PET-OMAD-S (machine-learned potential) predicts that rhombohedral Be$_{3}$Cd$_{2}$Zn$_{2}$Se$_{7}$ (R3m) has a volume of 21 Å³/atom.